Simulation summary

r2SCAN+U predicts that NiMnF6 (No. 148) has a calculated E_g^dir of 3.00 eV. HSE gives Lu2ZnZrO6 (No. 36) a calculated E_g^dir of 5.28 eV, a density ρ of 8.27 g/cm3 and an E_hull (compound itself excluded from the hull) of 30 meV atom⁻¹. GGA-PBE gives Cs3Cr2I3Br6 (R3m) a site magnetic moment (max.) of 2.87 Bohr magnetons, a magnetic polarization J of 0.00 T and a ferromagnetic stabilization energy relative to the lowest competing magnetic order of -4.3 meV per magnetic atom. r²SCAN predicts that Nb5MoN3 (No. 8) has a calculated VBM–CBM gap of 0.00 eV.